crystal & symmetry & theory & remark & magnetic moment [μ_B/atom] \\
\hline
KNaFeO(PO4) & Ama2 & r²SCAN & - & 0.00 \\
RhTe4 & Ccce & r2SCAN+rVV10 & - & 0.00 \\
NiMn2H6 & Immm & r²SCAN & - & 0.66 \\
TcK3NCl4 & P4/mmm & r2SCAN+rVV10 & - & 0.00 \\
HgAgSCl & Pbam & r2SCAN+D3 & - & 0.00 \\
Li5PO & P21/m & r2SCAN+rVV10 & - & 0.00 \\
ordered MnSb0.5As0.5 & P-6m2 & r²SCAN & - & 1.87 \\
GaV6Sb & Pm-3 & r²SCAN & the magnetic order is undecided & 0.17 \\
PbCaBa & Pnma & HSE06 & - & 0.00 \\
half-Heusler SnRhNb & - & r²SCAN & - & 0.00 \\
Al2LuB6 & Immm & PBE & - & 0.00 \\
MgRb2Sb4O12 & C2/m & r2SCAN+rVV10 & - & 0.00 \\
CoMgGe & P4/nmm & r²SCAN & - & 0.00 \\
W3Ti2As4 & P42/m & r²SCAN & - & 0.00 \\
RhMnTe & F-43m & r²SCAN & - & 1.37 \\
NbCuK2S4 & Fddd & r2SCANh & - & 0.00 \\